aqueous [B(H3SiO4)2(OH)], trigonal planar, singlet, ligand bound by 2 O, protonated at O ×6; ligand, in any protonation state: silicate / ωB97M-V/SMD//B3LYP-D4 with 12 explicit outer waters / total IAO charge on the outer water molecules: 0.32 e